Formula & Case & Theory & Remark & Result \\
\hline
gaseous FeI(CO) & name: carbonyliodoiron & binary-encounter-Bethe (BEB) theory on G0W0 levels//ωB97X-D3(BJ) & not checked against measurements & total electron-impact ionization cross section at 10 eV 0.404 Å²; total electron-impact ionization cross section at 12 eV 1.47 Å²; total electron-impact ionization cross section at 15 eV 3.09 Å²; total electron-impact ionization cross section at 20 eV 5.38 Å²; total electron-impact ionization cross section at 30 eV 8.75 Å²; total electron-impact ionization cross section at 50 eV 11.4 Å² \\
gaseous SeCl2 & name: selenium dichloride & binary-encounter-Bethe (BEB) theory on G0W0 levels//ωB97X-D3(BJ) & not checked against measurements & total electron-impact ionization cross section at 10 eV 0.121 Å²; total electron-impact ionization cross section at 12 eV 0.515 Å²; total electron-impact ionization cross section at 15 eV 1.96 Å²; total electron-impact ionization cross section at 20 eV 4.75 Å²; total electron-impact ionization cross section at 30 eV 8.25 Å²; total electron-impact ionization cross section at 50 eV 10.8 Å² \\
gaseous Hf(iPr)(OMe)3 & name: isopropyltrimethoxohafnium & binary-encounter-Bethe (BEB) theory on G0W0 levels//ωB97X-D3(BJ) & not checked against measurements & total electron-impact ionization cross section at 10 eV 0.337 Å²; total electron-impact ionization cross section at 12 eV 1.47 Å²; total electron-impact ionization cross section at 15 eV 4.28 Å²; total electron-impact ionization cross section at 20 eV 10.7 Å²; total electron-impact ionization cross section at 30 eV 19.7 Å²; total electron-impact ionization cross section at 50 eV 27.2 Å² \\
gaseous Si(O)H & name: hydridooxosilicon & binary-encounter-Bethe (BEB) theory on G0W0 levels//ωB97X-D3(BJ) & not checked against measurements & total electron-impact ionization cross section at 10 eV 0.00388 Å²; total electron-impact ionization cross section at 12 eV 0.166 Å²; total electron-impact ionization cross section at 15 eV 0.849 Å²; total electron-impact ionization cross section at 20 eV 2.08 Å²; total electron-impact ionization cross section at 30 eV 3.75 Å²; total electron-impact ionization cross section at 50 eV 5.07 Å² \\
gaseous TeH(NEtMe) & name: (ethylmethylamido)hydridotellurium & binary-encounter-Bethe (BEB) theory on G0W0 levels//ωB97X-D3(BJ) & not checked against measurements & total electron-impact ionization cross section at 10 eV 0.768 Å²; total electron-impact ionization cross section at 12 eV 1.81 Å²; total electron-impact ionization cross section at 15 eV 3.91 Å²; total electron-impact ionization cross section at 20 eV 7.85 Å²; total electron-impact ionization cross section at 30 eV 13.2 Å²; total electron-impact ionization cross section at 50 eV 17.0 Å² \\
gaseous CCl2Br & name: bromodichloromethyl radical & binary-encounter-Bethe (BEB) theory on G0W0 levels//ωB97X-D3(BJ) & not checked against measurements & total electron-impact ionization cross section at 10 eV 0.123 Å²; total electron-impact ionization cross section at 12 eV 0.440 Å²; total electron-impact ionization cross section at 15 eV 2.07 Å²; total electron-impact ionization cross section at 20 eV 5.10 Å²; total electron-impact ionization cross section at 30 eV 9.17 Å²; total electron-impact ionization cross section at 50 eV 12.3 Å² \\
gaseous BMe2(dmp) & name: (3-dimethylaminopropyl)dimethylborane & binary-encounter-Bethe (BEB) theory on Hartree-Fock orbitals with an ωB97M-V threshold & not checked against measurements & total electron-impact ionization cross section at 10 eV 0.148 Å²; total electron-impact ionization cross section at 12 eV 0.679 Å²; total electron-impact ionization cross section at 15 eV 2.57 Å²; total electron-impact ionization cross section at 20 eV 7.56 Å²; total electron-impact ionization cross section at 30 eV 15.2 Å²; total electron-impact ionization cross section at 50 eV 21.7 Å² \\
gaseous Sb(tBu)Cl2 & name: (tert-butyl)dichloroantimony & binary-encounter-Bethe (BEB) theory on Hartree-Fock orbitals with an ωB97M-V threshold & not checked against measurements & total electron-impact ionization cross section at 10 eV 0.210 Å²; total electron-impact ionization cross section at 12 eV 0.677 Å²; total electron-impact ionization cross section at 15 eV 2.68 Å²; total electron-impact ionization cross section at 20 eV 7.46 Å²; total electron-impact ionization cross section at 30 eV 14.2 Å²; total electron-impact ionization cross section at 50 eV 19.6 Å² \\
gaseous Li(OH) & name: hydroxolithium & binary-encounter-Bethe (BEB) theory on G0W0 levels//ωB97X-D3(BJ) & not checked against measurements & total electron-impact ionization cross section at 10 eV 0.199 Å²; total electron-impact ionization cross section at 12 eV 0.671 Å²; total electron-impact ionization cross section at 15 eV 1.34 Å²; total electron-impact ionization cross section at 20 eV 2.32 Å²; total electron-impact ionization cross section at 30 eV 3.48 Å²; total electron-impact ionization cross section at 50 eV 4.39 Å² \\
gaseous BMe2(CH2SiMe3) & name: dimethyl(trimethylsilylmethyl)borane & binary-encounter-Bethe (BEB) theory on Hartree-Fock orbitals with an ωB97M-V threshold & not checked against measurements & total electron-impact ionization cross section at 10 eV 0.0159 Å²; total electron-impact ionization cross section at 12 eV 0.404 Å²; total electron-impact ionization cross section at 15 eV 2.12 Å²; total electron-impact ionization cross section at 20 eV 7.43 Å²; total electron-impact ionization cross section at 30 eV 15.0 Å²; total electron-impact ionization cross section at 50 eV 21.1 Å² \\
gaseous Ga(OMe)2 & name: dimethoxogallium & binary-encounter-Bethe (BEB) theory on G0W0 levels//ωB97X-D3(BJ) & not checked against measurements & total electron-impact ionization cross section at 10 eV 0.126 Å²; total electron-impact ionization cross section at 12 eV 0.640 Å²; total electron-impact ionization cross section at 15 eV 1.81 Å²; total electron-impact ionization cross section at 20 eV 4.44 Å²; total electron-impact ionization cross section at 30 eV 8.32 Å²; total electron-impact ionization cross section at 50 eV 11.9 Å² \\
gaseous Mn(SiH3)(CO)5 & name: pentacarbonyl(silyl)manganese & binary-encounter-Bethe (BEB) theory on G0W0 levels//ωB97X-D3(BJ) & not checked against measurements & total electron-impact ionization cross section at 10 eV 0.248 Å²; total electron-impact ionization cross section at 12 eV 0.895 Å²; total electron-impact ionization cross section at 15 eV 2.40 Å²; total electron-impact ionization cross section at 20 eV 6.42 Å²; total electron-impact ionization cross section at 30 eV 13.7 Å²; total electron-impact ionization cross section at 50 eV 20.2 Å² \\
gaseous TeH(NHMe) & name: hydrido(methylamido)tellurium & binary-encounter-Bethe (BEB) theory on G0W0 levels//ωB97X-D3(BJ) & not checked against measurements & total electron-impact ionization cross section at 10 eV 0.585 Å²; total electron-impact ionization cross section at 12 eV 1.53 Å²; total electron-impact ionization cross section at 15 eV 3.10 Å²; total electron-impact ionization cross section at 20 eV 5.74 Å²; total electron-impact ionization cross section at 30 eV 9.15 Å²; total electron-impact ionization cross section at 50 eV 11.4 Å² \\
gaseous SiBr2 & name: dibromosilylene & binary-encounter-Bethe (BEB) theory on G0W0 levels//ωB97X-D3(BJ) & not checked against measurements & total electron-impact ionization cross section at 10 eV 0.0545 Å²; total electron-impact ionization cross section at 12 eV 0.786 Å²; total electron-impact ionization cross section at 15 eV 3.02 Å²; total electron-impact ionization cross section at 20 eV 6.24 Å²; total electron-impact ionization cross section at 30 eV 9.94 Å²; total electron-impact ionization cross section at 50 eV 12.1 Å² \\
gaseous ZnEt(OtBu) & name: (tert-butoxo)(ethyl)zinc & binary-encounter-Bethe (BEB) theory on Hartree-Fock orbitals with an ωB97M-V threshold & not checked against measurements & total electron-impact ionization cross section at 10 eV 0.107 Å² \\
gaseous CuCl(N2) & name: chloro(dinitrogen)copper & binary-encounter-Bethe (BEB) theory on G0W0 levels//ωB97X-D3(BJ) & not checked against measurements & total electron-impact ionization cross section at 10 eV 0.00948 Å²; total electron-impact ionization cross section at 12 eV 0.478 Å²; total electron-impact ionization cross section at 15 eV 1.47 Å²; total electron-impact ionization cross section at 20 eV 2.97 Å²; total electron-impact ionization cross section at 30 eV 5.61 Å²; total electron-impact ionization cross section at 50 eV 8.26 Å² \\
gaseous WCl5(NiPr2) & name: pentachloro(diisopropylamido)tungsten & binary-encounter-Bethe (BEB) theory on Hartree-Fock orbitals with an ωB97M-V threshold & not checked against measurements & total electron-impact ionization cross section at 10 eV 0.0736 Å²; total electron-impact ionization cross section at 12 eV 0.498 Å²; total electron-impact ionization cross section at 15 eV 3.32 Å²; total electron-impact ionization cross section at 20 eV 11.3 Å²; total electron-impact ionization cross section at 30 eV 23.1 Å²; total electron-impact ionization cross section at 50 eV 33.3 Å² \\
gaseous benzotriazole & - & binary-encounter-Bethe (BEB) theory on G0W0 levels//ωB97X-D3(BJ) & not checked against measurements & total electron-impact ionization cross section at 10 eV 0.244 Å²; total electron-impact ionization cross section at 12 eV 1.04 Å²; total electron-impact ionization cross section at 15 eV 2.92 Å²; total electron-impact ionization cross section at 20 eV 6.58 Å²; total electron-impact ionization cross section at 30 eV 12.3 Å²; total electron-impact ionization cross section at 50 eV 17.3 Å² \\
gaseous SiMe3(Me-amd) & name: (N,N'-dimethylacetamidinato)trimethylsilane & binary-encounter-Bethe (BEB) theory on G0W0 levels//ωB97X-D3(BJ) & not checked against measurements & total electron-impact ionization cross section at 10 eV 0.449 Å²; total electron-impact ionization cross section at 12 eV 1.45 Å²; total electron-impact ionization cross section at 15 eV 4.24 Å²; total electron-impact ionization cross section at 20 eV 11.0 Å²; total electron-impact ionization cross section at 30 eV 20.5 Å²; total electron-impact ionization cross section at 50 eV 28.0 Å² \\
gaseous Si(tBu)Cl2 & name: (tert-butyl)dichlorosilicon & binary-encounter-Bethe (BEB) theory on G0W0 levels//ωB97X-D3(BJ) & not checked against measurements & total electron-impact ionization cross section at 10 eV 0.195 Å²; total electron-impact ionization cross section at 12 eV 0.603 Å²; total electron-impact ionization cross section at 15 eV 2.96 Å²; total electron-impact ionization cross section at 20 eV 8.15 Å²; total electron-impact ionization cross section at 30 eV 15.3 Å²; total electron-impact ionization cross section at 50 eV 20.8 Å² \\
gaseous TeMe(CF3) & name: methyl(trifluoromethyl)tellurium & binary-encounter-Bethe (BEB) theory on G0W0 levels//ωB97X-D3(BJ) & not checked against measurements & total electron-impact ionization cross section at 10 eV 0.381 Å²; total electron-impact ionization cross section at 12 eV 0.986 Å²; total electron-impact ionization cross section at 15 eV 2.12 Å²; total electron-impact ionization cross section at 20 eV 4.43 Å²; total electron-impact ionization cross section at 30 eV 8.28 Å²; total electron-impact ionization cross section at 50 eV 11.7 Å² \\
gaseous GeH3(hmds) & name: (bis(trimethylsilyl)amino)germane & binary-encounter-Bethe (BEB) theory on Hartree-Fock orbitals with an ωB97M-V threshold & not checked against measurements & total electron-impact ionization cross section at 10 eV 0.242 Å²; total electron-impact ionization cross section at 12 eV 0.729 Å²; total electron-impact ionization cross section at 15 eV 3.14 Å²; total electron-impact ionization cross section at 20 eV 10.2 Å²; total electron-impact ionization cross section at 30 eV 20.2 Å²; total electron-impact ionization cross section at 50 eV 28.0 Å² \\
gaseous SnMe3(GeH3) & name: (germyl)trimethyltin & binary-encounter-Bethe (BEB) theory on G0W0 levels//ωB97X-D3(BJ) & not checked against measurements & total electron-impact ionization cross section at 10 eV 0.125 Å²; total electron-impact ionization cross section at 12 eV 1.09 Å²; total electron-impact ionization cross section at 15 eV 3.61 Å²; total electron-impact ionization cross section at 20 eV 8.55 Å²; total electron-impact ionization cross section at 30 eV 14.8 Å²; total electron-impact ionization cross section at 50 eV 18.9 Å² \\
gaseous SiH3(OPh) & name: (phenoxy)silane & binary-encounter-Bethe (BEB) theory on G0W0 levels//ωB97X-D3(BJ) & not checked against measurements & total electron-impact ionization cross section at 10 eV 0.315 Å²; total electron-impact ionization cross section at 12 eV 1.00 Å²; total electron-impact ionization cross section at 15 eV 3.00 Å²; total electron-impact ionization cross section at 20 eV 7.19 Å²; total electron-impact ionization cross section at 30 eV 13.4 Å²; total electron-impact ionization cross section at 50 eV 18.5 Å² \\
gaseous Ga(NMe2) & name: (dimethylamido)gallium & binary-encounter-Bethe (BEB) theory on G0W0 levels//ωB97X-D3(BJ) & not checked against measurements & total electron-impact ionization cross section at 10 eV 0.564 Å²; total electron-impact ionization cross section at 12 eV 1.28 Å²; total electron-impact ionization cross section at 15 eV 2.55 Å²; total electron-impact ionization cross section at 20 eV 5.17 Å²; total electron-impact ionization cross section at 30 eV 8.77 Å²; total electron-impact ionization cross section at 50 eV 11.7 Å² \\
gaseous BCl2(dmp) & name: dichloro(3-dimethylaminopropyl)borane & binary-encounter-Bethe (BEB) theory on G0W0 levels//ωB97X-D3(BJ) & not checked against measurements & total electron-impact ionization cross section at 10 eV 0.00295 Å²; total electron-impact ionization cross section at 12 eV 0.847 Å²; total electron-impact ionization cross section at 15 eV 3.61 Å²; total electron-impact ionization cross section at 20 eV 9.33 Å²; total electron-impact ionization cross section at 30 eV 17.7 Å²; total electron-impact ionization cross section at 50 eV 24.4 Å² \\
gaseous Sn(SiH3)4 & name: tetrakis(silyl)tin & binary-encounter-Bethe (BEB) theory on G0W0 levels//ωB97X-D3(BJ) & not checked against measurements & total electron-impact ionization cross section at 10 eV 0.257 Å²; total electron-impact ionization cross section at 12 eV 1.65 Å²; total electron-impact ionization cross section at 15 eV 5.52 Å²; total electron-impact ionization cross section at 20 eV 12.0 Å²; total electron-impact ionization cross section at 30 eV 19.8 Å²; total electron-impact ionization cross section at 50 eV 23.7 Å² \\
gaseous SiBrI2 & name: bromodiiodosilyl radical & binary-encounter-Bethe (BEB) theory on G0W0 levels//ωB97X-D3(BJ) & not checked against measurements & total electron-impact ionization cross section at 10 eV 0.235 Å²; total electron-impact ionization cross section at 12 eV 1.90 Å²; total electron-impact ionization cross section at 15 eV 5.50 Å²; total electron-impact ionization cross section at 20 eV 10.4 Å²; total electron-impact ionization cross section at 30 eV 15.8 Å²; total electron-impact ionization cross section at 50 eV 18.7 Å² \\
gaseous TiI2 & name: titanium diiodide & binary-encounter-Bethe (BEB) theory on G0W0 levels//ωB97X-D3(BJ) & not checked against measurements & total electron-impact ionization cross section at 10 eV 0.0892 Å²; total electron-impact ionization cross section at 12 eV 2.08 Å²; total electron-impact ionization cross section at 15 eV 5.27 Å²; total electron-impact ionization cross section at 20 eV 9.03 Å²; total electron-impact ionization cross section at 30 eV 13.1 Å²; total electron-impact ionization cross section at 50 eV 15.2 Å² \\
gaseous SrI2 & name: strontium diiodide & binary-encounter-Bethe (BEB) theory on G0W0 levels//ωB97X-D3(BJ) & not checked against measurements & total electron-impact ionization cross section at 10 eV 0.697 Å²; total electron-impact ionization cross section at 12 eV 3.45 Å²; total electron-impact ionization cross section at 15 eV 7.06 Å²; total electron-impact ionization cross section at 20 eV 11.0 Å²; total electron-impact ionization cross section at 30 eV 15.0 Å²; total electron-impact ionization cross section at 50 eV 16.4 Å² \\
gaseous Co(EtCp)(OH) & name: (ethylcyclopentadienyl)(hydroxo)cobalt & binary-encounter-Bethe (BEB) theory on G0W0 levels//ωB97X-D3(BJ) & not checked against measurements & total electron-impact ionization cross section at 10 eV 0.389 Å²; total electron-impact ionization cross section at 12 eV 1.22 Å²; total electron-impact ionization cross section at 15 eV 3.34 Å²; total electron-impact ionization cross section at 20 eV 7.82 Å²; total electron-impact ionization cross section at 30 eV 14.7 Å²; total electron-impact ionization cross section at 50 eV 20.8 Å² \\
gaseous SnEtCl & name: chloro(ethyl)tin & binary-encounter-Bethe (BEB) theory on G0W0 levels//ωB97X-D3(BJ) & not checked against measurements & total electron-impact ionization cross section at 10 eV 0.340 Å²; total electron-impact ionization cross section at 12 eV 1.08 Å²; total electron-impact ionization cross section at 15 eV 3.10 Å²; total electron-impact ionization cross section at 20 eV 6.64 Å²; total electron-impact ionization cross section at 30 eV 11.1 Å²; total electron-impact ionization cross section at 50 eV 14.1 Å² \\